SnO, sheet by rSCAN => valence band maximum below the vacuum level 5.83 eV
ordered Hf0.25Zr0.5Ti0.25O2 (Pm, monoclinic), +1% [001] uniaxial strain by PET-MAD-S 1.6 (machine-learned potential) => average volume per atom 19.5 Å³ per atom